{"formula": "gas-phase proton-transfer reaction W(OH)Cl4 + H2O → W(OH)2Cl3 + HCl", "xc": "ωB97X-D3(BJ)", "S(TS) − S(separated reactants) at 298 K and 1 bar on the doublet spin surface [J/(mol K)]": -157.8, "change in zero-point energy on going from the free reactants to the doublet transition state [kJ mol⁻¹]": -2.8}
{"formula": "amorphous phase of In-Ga-Zn-O with 2:3:1 cation stoichiometry", "case": "O atom (bonded to 2 In and 1 Ga; 2.69 Å from the defect) at interstitial H (charge -1; as a hydroxyl; nearest metals Ga at 2.4 Å, Ga at 2.5 Å, In at 2.6 Å, Ga at 2.7 Å and In at 2.9 Å)", "xc": "LAK on r2SCAN geometries", "remark": "such values missed their lab check; a learned potential made the glass; it may ionize in a larger cell; metals trap two of the electrons, and in HSE06 such forms are almost never as stable as charge +1", "¹⁷O quadrupole coupling constant (C_Q) [MHz]": 4.99}
{"formula": "Ru2Al3", "sg": "I4/mmm", "case": "beryllium at the aluminum position, lowest of the nonequivalent sites, elemental-reference or zero-vacancy-energy bounds for the rich limits, equilibrium with other compounds disregarded", "xc": "RPBE on r2SCAN geometries", "remark": "not checked against measurements", "heat of solution of bulk beryllium at the Ru-rich limit [eV]": -0.31, "heat of solution of bulk beryllium at the Al-rich limit [eV]": 0.81}
{"formula": "monoclinic ZrO2", "sg": "P21/c", "case": "interstitial O, net spin 1 μB at charge -1 and 0 μB at charge -2", "xc": "DFT-HSE06", "remark": "one charge is never the lowest (negative U); the host also self-traps holes; such barriers missed their lab check, and real ones can be far lower", "activation barrier for capture of a hole at charge -2, Marcus model [eV]": 0.02}
{"formula": "zinc-blende ZnSe", "sg": "F-43m", "case": "P on Se's site, net spin 1 μB at charge 0 and 0 μB at charge -1", "xc": "DFT-HSE06", "remark": "from an extrapolated curve; such values missed their lab check", "E_rel (q = 0, from the q = -1 geometry) [eV]": 0.25, "Huang–Rhys S of the final charge state 0 after a vertical transition at the geometry of charge state -1": 15}
{"formula": "monoclinic HfO2", "case": "zirconium–tungsten complex (Zr_Hf–W_Hf), charge +2, atom: Zr with 7 O at 2.04 to 2.28 Å, part of the defect", "xc": "r2SCAN ΔSCF", "remark": "such values missed their lab check, which had only other elements", "ΔEB(Zr 3d) relative to Zr_Hf (q = 0) [eV]": 0.49, "initial-state Zr 3d binding-energy shift with respect to the Zr_Hf defect with charge 0 [eV]": 0.50, "final-state contribution to the Zr 3d core-level shift relative to Zr on the Hf site in charge state 0 [eV]": -0.01}
{"formula": "the aqueous cleavage of the Si-O bond of SiF3-OSi(OH)3 (a cluster model of SiO2) by H3PO4", "case": "1 further explicit water, etchant at 1 mol/L, associative path", "xc": "LC-ωPBE-D3(BJ)/SMD//B3LYP-D4", "remark": "this method missed its lab check", "relative Gibbs energy of the pre-reactive complex (25 °C, separated reactants as zero) [kJ mol⁻¹]": 12.8, "Gibbs free energy at 25 °C of adduct intermediate Int1 referenced to the infinitely separated reactants [kJ mol⁻¹]": 0.0, "free energy of the second transition state (formation of the Si–O bond) relative to the isolated reactants at 25 °C [kJ mol⁻¹]": 32.3, "second-intermediate free energy referenced to the free reactants (adduct, 25 °C) [kJ mol⁻¹]": 21.6, "Gibbs energy of the third reaction intermediate (adduct) minus the summed Gibbs energies of the individual reactants at 25 °C [kJ mol⁻¹]": 33.1, "relative Gibbs energy of TS4 (Si-O bond breaking, 25 °C, separated reactants set to zero) [kJ mol⁻¹]": 44.7}
{"formula": "amorphous phase of In-Ga-Zn-O with 5:1:3 cation stoichiometry", "case": "40 In atoms, defect-free, melt-quenched sample 5", "xc": "DFT-r2SCAN", "remark": "not checked against measurements; a learned potential made the glass", "atom-to-atom spread (1σ) of the initial-state In 1s shift [eV]": 0.25, "minimum minus mean In 1s binding energy in the initial-state approximation [eV]": -0.47, "max. initial-state In 1s BE shift (vs. the mean of these In atoms) [eV]": 0.64}
{"formula": "polar orthorhombic (Pca21) ZrO2 with La on 6.25% of the cation sites and compensating vacancies on 1.56% of the O sites", "case": "in-plane lattice fixed to the polar phase's (001) plane at -3% biaxial strain, most stable orientation of this phase, one Zr30La2O63 special quasirandom structure", "xc": "DFT-PBEsol", "remark": "not checked against measurements", "energy relative to the polar orthorhombic Pca2_1 film [meV per formula unit]": -53.1}
{"formula": "amorphous InGaZnO4", "case": "O atom (bonded to 1 In and 2 Ga; 3.75 Å from the defect) at an O vacancy with one H 3.5 Å away (charge -1; as H on metal; the missing O was bonded to 3 In and 1 Ga; the metals nearest to the vacant site are In at 1.6 Å, In at 1.8 Å, In at 2.2 Å, Zn at 3.5 Å and Ga at 3.6 Å)", "xc": "DFT-r2SCAN", "remark": "not checked against measurements; a learned potential made the glass; metals trap two of the electrons, and in HSE06 such forms are almost never as stable as charge +1; without the cell's charged background, about 0.2 eV higher per unit of positive charge; with the core hole its sign may differ", "initial-state O 1s core-level binding energy shift relative to the O average in the defect-free film [eV]": 0.05, "ΔEB(O 1s, initial state) with respect to the same site in the defect-free cell [eV]": -0.19}
{"formula": "Ta2NiSe7", "sg": "C2/m", "case": "r2SCAN structure, axes b < a < c", "xc": "LAK + Boltzmann transport with a constant relaxation time", "remark": "the same calculation in r2SCAN missed its lab check on Hall coefficients for a constant mean free path; without dispersion, so weakly bound layers or chains may lie too far apart; its Fermi surface is small, so slight doping could change this greatly; so anisotropic that a polycrystal's value can lie far from the mean", "orientationally averaged weak-field ordinary Hall coefficient at 295 K [×10⁻¹⁰ m³/C]": 53.4}
{"formula": "the product complex of the gas-phase silylation Ir(acac)3 + SiH4 → Ir(SiH3)(acac)2 + Hacac", "case": "singlet; Hacac: acetylacetone (enol), acac: acetylacetonate", "xc": "ωB97X-D3(BJ)", "hydrogen–oxygen distance for the bond that the reaction forms [angstrom]": 1.01, "H-O MBO (bond formed on reaction)": 0.86}